{"formula": "wurtzite GaN with Lu on 16.7% of the cation sites", "case": "(0001) film at -3% biaxial strain, one quasi-random Ga40Lu8N48 cell", "xc": "r2SCAN", "remark": "the same calculation in r2SCAN+rVV10 missed its lab check", "high-frequency dielectric constant perpendicular to the c axis": 5.50, "ε_zz^∞ (z ∥ c)": 5.80}
{"formula": "wurtzite Al0.67Sc0.33N in which Hf replaces 2.08% of the cations and C replaces 2.08% of the anions", "case": "stress-free, Al31Sc16HfCN47 SQS supercell, one configuration", "xc": "PBEsol", "remark": "the same calculation in r2SCAN+rVV10 missed its lab check", "high-frequency dielectric constant perpendicular to the c axis": 5.56, "ε_zz^∞ (z ∥ c)": 5.93}
{"formula": "wz-ZnO with a cation-site Mg concentration of 4.17%", "case": "stress-free, Zn46Mg2O48 SQS supercell, one configuration", "xc": "r²SCAN+rVV10", "remark": "this method missed its lab check", "high-frequency dielectric constant perpendicular to the c axis": 4.27, "ε_zz^∞ (z ∥ c)": 4.34}
{"formula": "wz-Al0.75Sc0.25N with a cation-site La concentration of 16.7%", "case": "(0001) layer biaxially strained by -2%, one Al28Sc12La8N48 quasirandom cell, no configurational averaging", "xc": "LDA", "remark": "the same calculation in r2SCAN+rVV10 missed its lab check", "high-frequency dielectric constant perpendicular to the c axis": 6.27, "ε_zz^∞ (z ∥ c)": 6.39}